Crystal	Symmetry	Case	Theory	Remark	Result
SiH3N(CH3)2 adsorbed on Si-terminated CoSi2(111) precovered with 3.6 CO per nm²	-	1.12 nm² cell	r2SCAN+rVV10//rev-vdW-DF2	the same calculation in rev-vdW-DF2 missed its lab check on clean surfaces	ΔE_ads (negative for stable adsorption) -1.07 eV; adsorption energy difference from the bare surface (positive if weaker) 0.07 eV
CoSi	P2₁3	randomly distributed O interstitials, 6.2 for every 100 sites of the host lattice, starting from ferromagnetic order	DFT-PBEsol	-	d_min(O–O) 2.38 Å; shortest O–Co distance 1.78 Å; shortest O–Si distance 1.70 Å; d_min(Co–Co) 2.36 Å; shortest Co–Si distance 2.06 Å; d_min(Si–Si) 2.41 Å
hydroxylated α-cristobalite SiO₂(101) with 4.9 single silanols per nm²	-	reaction O-Sb(NMe2)2* + H2O → O-Sb(NMe2)(OH)* + HNMe2 (co-reactant's ligand exchange; following O-H* + Sb(NMe2)3 → O-Sb(NMe2)2* + HNMe2; the grafted Sb is bonded to one O of the surface), lateral cell area of 1.63 nm²	RPBE//r2SCAN+rVV10	r2SCAN+rVV10 missed its lab check on barriers; a higher saddle may lie on the way; other bonds change too; the saddle covers only a later part of the step	effective energy barrier including the desorption step (largest climb from any state to any later state) 0.68 eV
amorphous multicomponent oxide with In, Ga and Zn cations in a mole ratio of 1:4:1	-	Ga atom (with a share of the trapped electrons; neighbours O at 1.86, 1.86 and 1.95 Å; nearest metal In at 2.59 Å; 3.9 Å from the defect) at interstitial H (charge -1; as a hydroxyl; nearest metals Ga at 2.5 Å, Zn at 2.5 Å, Ga at 2.5 Å, Ga at 2.5 Å and Ga at 2.7 Å)	DFT (r2SCAN)	such values missed their lab check; a learned potential made the glass; metals trap two of the electrons, and in HSE06 such forms are almost never as stable as charge +1; includes a lasting rearrangement of the glass; the sign means little, as η is near 1	nuclear quadrupole coupling constant C_Q of ⁷¹Ga 24.9 MHz; η (EFG) 0.89
In₂S₃/In₂S₃ bilayer with α-In₂Se₃-type layers, sixfold sides facing each other and stacking sequence AbBcA BaCcB	-	P = 8 GPa along the layer normal, ABC notation starting at the bottom, uppercase for anion sites	r2SCAN+rVV10	not checked against measurements; a layer's own planes slip at some shifts, so it may keep its form only by symmetry	calculated band gap E_g 0.9 eV
C	Fd-3m	interstitial Li at the Lomer edge dislocation, Burgers vector 1/2⟨110⟩, line along ⟨110⟩, glide plane (001), core structure: 5/7 ring, one defect per 10.1 Å of line	dielectric-dependent r2SCAN hybrid on r2SCAN geometries	the same calculation in r2SCAN missed its lab check in Si; the crystal between the cell's cores is strongly sheared	binding energy to the dislocation (positive = attractive) for a mid-gap Fermi level, charge state 0 at the core and +1 in the bulk 3.67 eV
beta-SiC	-	substitutional titanium impurity at the carbon site (Ti_C), defect charge +1, 1 unpaired spin, Ti shifted off its lattice site, akin to an interstitial-vacancy complex	DFT (r2SCAN)	-	Ti off-centering distance d_off 1.29 Å
near-interface V_Si at SiO₂/4H-SiC(112̄0)	-	distance to interface 1: 5.3 Å, within 4H-SiC, site coordination: 4 C	DFT (r2SCAN)	one site in one model; shallow levels aren't counted; the defect moves or rebonds away from this site	stable charge state at the VBM of 4H-SiC 2 e; q(E_F = E_C), 4H-SiC -3 e
monoclinic ZrO2	P21/c	Ir on Zr's site, charge +2, spin 3/2, about C1 symmetry	r2SCAN on HSE06 geometries	-	total net spin on iridium atoms 1.53 electrons; total net spin on oxygen atoms 1.43 electrons; total net spin on zirconium atoms 0.03 electrons
interstitial O in amorphous In-Ga-Zn oxide (In:Ga:Zn = 1:3:2)	-	at a site where it rests at charge 0 as a peroxide ion, with O bonded to Ga at 1.88 Å, Zn at 2.05 Å, and O bonded to Zn at 2.13 Å, In at 2.21 Å	HSE06 (relaxed in HSE06)	a learned potential made the glass; not checked against measurements, and a related check on crystals missed; the RPA puts such levels lower in energy; one site in one model; includes a lasting rearrangement of the glass	E_CBM - E(0/2-) 1.10 eV
reaction Ru(chd)(CO)3* → Ru(CO)3* + chd* on Al-terminated RuAl(100) precovered with 1.9 CH3CH(CH2)CH3 per nm²	-	1.61 nm² cell, chd: 1,3-cyclohexadiene	harmonic transition-state theory on RPBE//rev-vdW-DF2	a lower path may have been missed; DFT didn't follow the whole path; may be too fast, as any rise to the separated fragments isn't counted; the reactant is unbound in this method, so this means little	lg(k_fwd/s⁻¹) at 200 °C 6.4; lg(k_fwd/s⁻¹) at 300 °C 7.6; lg(k_fwd/s⁻¹) at 400 °C 8.5
gaseous SI	-	name: sulfur monoiodide	binary-encounter-Bethe (BEB) theory on G0W0 levels//ωB97X-D3(BJ)	not checked against measurements	incident electron energy at maximum ionization cross section 56 eV
single Re adatom on a free monolayer of MoS2, with one top S in 16 missing	-	non-reacted adsorption configuration	HSE06+D3(BJ)//r2SCAN+rVV10	the same calculation in r2SCAN+rVV10 missed its lab check	single-atom adsorption strength relative to the gas-phase atom (higher = more strongly bound) 5.00 eV
clean AlN(101̄0) slab	-	C atom (in C6H14N; bonded to 3 H and C; C-C 1.53 Å; one of 2 alike) of the adsorbed product of the step SiH3(NiPr2) → SiH3* + NiPr2*, coverage = 1.08/nm2	PBEsol ΔSCF on r2SCAN+rVV10 geometries	not checked against measurements; the product may have lower forms	BE(C 1s) − BE(C 1s, C bonded to 3 H and C in SiH₃(NiPr₂) gas) -0.32 eV
pristine Ru(0001)	-	surface Ru atom (bonded to H and 9 Ru, and to C of the adsorbate; level with the adsorbate-free surface's top heavy atom) beside intact adsorbed W(NtBu)2(NMe2)2, coverage = 0.63/nm2	r2SCAN+rVV10	partly dissociated, with a bond stretched by over 18%; at best metastable, as a reacted form is lower	length of the Ru–H bond 1.93 Å; Ru-Ru bond length (min) 2.56 Å; longest Ru–Ru bond 2.74 Å; bond length between surface Ru and adsorbate C 2.59 Å
W(110) slab with a p(2×1) array of O adatoms in threefold-coordinated hollows (½ monolayer)	-	N atom (in C6H18HfN3; bonded to 2 C and Hf; one of 2 alike) of the adsorbed product of the step Hf(NMe2)4 → Hf(NMe2)3* + NMe2*, coverage = 0.88/nm2	r2SCAN ΔSCF on r2SCAN+rVV10 geometries	not checked against measurements; the product may have lower forms; the hole is probably overscreened in this small cell	N 1s core-level shift relative to N bonded to 2 C and Hf in gas-phase Hf(NMe2)4 (adsorbate-free surface's work function added) 0.13 eV; final-state (screening) part of the N 1s shift (relative to N bonded to 2 C and Hf in gaseous Hf(NMe2)4, after adding the adsorbate-free surface's work function) -1.48 eV